First-principles data

GGA-PBEsol predicts that beta-titanium has a density of states within about 0.2 eV of the Fermi energy of 2.144 states/eV per atom and a mean Fermi speed of 3.125 10⁵ m/s. GGA-PBEsol predicts that LaBiFe2O6 (#155) ((0001) biaxial strain, ε = -0.8%) has a magnetic moment of 0.59 μ_B/atom. In the lab, FeCl2 (R-3m) shows a density of 3.16 g/cm³ (CdCl2 type, artificial material) and a = 3.593, c = 17.58 Å (lawrencite, rhombohedral). rev-vdW-DF2 predicts that FeCl2 (iron dichloride) (#166) has a ρ of 3.436 g/cm3, a mean nearest-neighbour (NN) spacing of 2.451 Å, a cell parameter a of 3.475 Å, a length of lattice vector c of 17.57 Å and a mean Fe-site bond distance (CN = 4) of 2.451 Å. GGA-PBEsol predicts that LiTlGe (#186) has a formation energy of -0.06 eV per atom. GGA-PBE gives a 2D sheet of FeTaSe4 (uniaxially strained by +3.6% along a shortest lattice vector) a density of states within about 0.2 eV of the Fermi energy of 0.298 states/eV per atom, a strain energy of 10.58 meV atom⁻¹ and a uniaxial stress as force per unit width (positive for tension) of 2.844 N/m. GFN1-xTB (tight binding) predicts that GeSi2 (#8) ((001) biaxial strain, ε = +1.5%) has a calculated minimum direct band gap of 0.416 eV. As measured, Ni (Fm-3m) has a C12 of 154.9 GPa (fcc, 298 K), a C44 of 124.7 GPa (single crystal, 293 K, adiabatic), an ordered moment of 0.6 μB (fcc, for Ni, 0 K, neutron diffraction), a Poisson's ratio of 0.31 (fcc), a longitudinal speed of sound of 5630 m/s, or 5.63 km/s (from measured elastic properties) and a transverse speed of sound of 2929 m/s (293 K, unmagnetized, soft). GGA-PBE gives Ni (Fm-3m) a C12 of 165.6 GPa, a C44 of 133.4 GPa, a largest atomic spin magnetic moment of 0.671 μB, a Poisson's ratio (Voigt–Reuss–Hill average) of 0.296, a longitudinal wave velocity of the polycrystalline aggregate of 6.120 km/s and a v_t (polycrystal) of 3.293 km/s. GGA-PBEsol predicts that gamma-CuBr (F-43m) (+2% uniaxial strain along [111]) (remark: doubtful) has a mean transverse normal strain of -0.558 %. GGA-PBEsol gives YSc2AlN4 (#1) (P1-type order, 58% pairs of dissimilar atoms) a formation energy of -1.68 eV per atom. GGA-PBEsol gives Ca6MnN5 (#193) (ISPIN = 1) a volume of 16.6 Å3/atom. r²SCAN gives Sr3SnSe (#156) a volume of 39.0 Å3/atom. GGA-PBE predicts that orthorhombic tridymite (SiO2) (C2221) (-1% uniaxial strain along [100]) has a first-shell Si bond distance (max.) of 1.627 Å.